According to phonons at Γ and the response to a field (r²SCAN), chalcopyrite CuBS2 has a static dielectric constant used in AMSET of 9.1 and an effective polar-optical-phonon (POP) energy of 66 meV.

According to DFT (PBEsol), YNiC2 in Amm2, #38 has a bulk modulus of 172 GPa.

At the MPB, on r²SCAN with the gap of G0W0@r²SCAN level, Lu2O3 in Ia-3, #206 (gap: G0W0) shows a short-wavelength limit of anomalous group-velocity dispersion in a waveguide of 534 nm.

At the DFT (r2SCAN) level, GdS2 in P21/c, #14 (remark: without scattering by spins) shows a phononic thermal conductivity κph parallel to the crystallographic a axis at room temperature from the BTE at the r2SCAN level of 2.68 W/m·K, a lattice thermal conductivity along the b axis at room temperature (BTE, r2SCAN) of 3.01 W/m·K, a κL along c at room temperature (r2SCAN-BTE) of 2.84 W/m·K, an isotopically pure average lattice thermal conductivity at room temperature (r2SCAN, BTE) of 2.86 W/m·K and a lattice thermal conductivity along the most conductive direction at room temperature (BTE, r2SCAN) of 3.01 W/m·K.

At the DFT (r2SCAN) level, Er4PtCd in F-43m, #216 shows a crystal density of 10.59 g/cm^3, an energy relative to the most stable decomposition products of -14 meV/atom and a D(EF) of 0.78 per eV per atom.

According to hybrid DFT (HSE06), Cu6ZnFe2Ge3S12 in I-4, #82 (temperature: 300) (remark: without scattering by spins) has a κL along the highest-κL direction (BTE, HSE06, 300 K) of 5.96 W/m·K, an average isotopically pure lattice thermal conductivity at room temperature (BTE, HSE06) of 5.84 W/m·K, an a-axis lattice thermal conductivity at room temperature (BTE, HSE06) of 5.72 W/m·K, a BTE-calculated LTC along the b axis at room temperature using HSE06 of 5.72 W/m·K and a lattice thermal conductivity along the c axis at room temperature (BTE, HSE06) of 5.96 W/m·K.

At the HSE06 with spin-orbit coupling level, In8BiAs7 in F-43m shows a bandgap calculated using HSE06 with SOC of 0.00 eV and an E_inv (HSE06, negative for inverted bands) of -0.39 eV.

At the r²SCAN+rVV10 level, the (11-1) facet of AgCd3Cl8 in C2/m, #12 shows a surface energy σ of 0.3 J/m².

According to r²SCAN, from the elastic constants, AsN9 in P21/c, #14 has a polycrystalline longitudinal sound velocity of 2.66 km/s, a S-wave velocity VS of the polycrystalline aggregate of 1.58 km/s and a Debye temperature (TD) derived from the elastic tensor of 211 K.

According to hybrid DFT (HSE06), zinc-blende BeS in F-43m (temperature: 300) has a lattice thermal conductivity along the c axis at room temperature (BTE, HSE06) of 168.62 W/m·K.

According to hybrid DFT (HSE06), Dy9Al5S21 in R3, #146 (remark: 4f levels left out) has a computed band gap of 3.3 eV.

According to DFT (r2SCAN), the (100) surface of YRhGe2 in Immm has a surface energy σ of 1.5 J/m².

At the DFT (PBEsol) level, NaCe4S5 in I4/m (temperature: 300) shows a 4ph share of the total scattering rate of heat-carrying phonons in a PBEsol phonon BTE calculation at room temperature of 14.6 % and a phonon mean free path at 50% cumulative lattice thermal conductivity at room temperature (BTE, PBEsol) of 217.8 nm.

At the HSEsol level, SrCu2GeSe4 in Ama2, #40 shows a ΔEf of -0.9 eV atom⁻¹.

According to r²SCAN with the gap of HSE06, with independent particles, Sr5Nb4O15 in P-3m1, #164 (gap: HSE06) has a largest principal static electronic refractive index n(0) of 2.12 and an effective single-oscillator energy of 8.4 eV.

At the r²SCAN+U level, Cu2FeO4 in Imma shows a ΔEf of -1.0 eV atom⁻¹.

According to DFT (r2SCAN), Co23B6 in Fm-3m has a G of 82 GPa and a modulus of elasticity of 221 GPa.

At the DFT (r2SCAN) level, Cu2SiSe3 in Cc, #9 shows a crystal density of 5.26 g/cm^3, an energy relative to the most stable decomposition products of 18 meV/atom and an E_coh of 3.70 eV atom⁻¹. Experiment gives it a density of 5.15 g/cm³ (β, monoclinic).

At the DFT (r2SCAN) level, Y12Co6Bi in Im-3, #204 shows a mean interband contribution to Im ε between 800 and 2500 nm of 29.3, an average C_abs/V of a small sphere in water (λ = 700–1350 nm) of 4.8 μm² per μm³ and an average C_abs/V of a small sphere in water (λ = 400–700 nm) of 13.7 μm² per μm³.

According to DFT (r2SCAN), the (112) facet of Zr4Cu3 in I4/mmm, #139 has a surface energy σ of 1.8 J/m².

According to DFT (r2SCAN), the (001) facet of BaGa2O4 in P21/m, #11 has a surface energy σ of 0.7 J/m².

At the DFT (r2SCAN) level, NpBi3 in I4/mmm, #139 shows a volume of 30 Å³ per atom.

At the DFT (r2SCAN) level, the (01-12) facet of Mg5Ta3N8 in R-3m, #166 shows a surface energy σ of 1.3 J/m².

According to PBEsol, with HSE06's band energies, ScInO3 in R-3, #148 has an n-type weighted mobility μn(md*/m0)^(3/2) of 49 cm2/V·s, a μ(m*_DOS/m0)^(3/2) for holes of 160 cm2/V·s, a μp in the basal plane of a uniaxial (tetragonal, trigonal or hexagonal) crystal of 7 cm2/V·s, an electron mobility along the c axis of a tetragonal, trigonal or hexagonal crystal of 170 cm2/V·s and an ambipolar charge-carrier mobility (μ_amb) of 12.7 cm2/V·s.